Computed values

Formula, Case, Theory, Remark, Shortest C-In bond length between adsorbate and surface [Å], Shortest O-In bond length between adsorbate and surface [Å], Shortest C-O bond length between adsorbate and surface [Å], Largest Δd(C-C) on adsorption [Å], Largest Δr(C–O) upon adsorption [Å], Largest Δr(O–H) upon adsorption [Å]
"acetylacetone (enol) adsorbed on hydroxylated bixbyite In2O3(111), with 3.4 bridging OH per nm²", "intact molecule, surface coverage 0.56 nm^-2", r2SCAN+rVV10, "at best metastable, as a reacted form is lower in r2SCAN+rVV10; a bond of the surface opens", 2.40, 2.26, 1.45, 0.144, 0.124, -0.029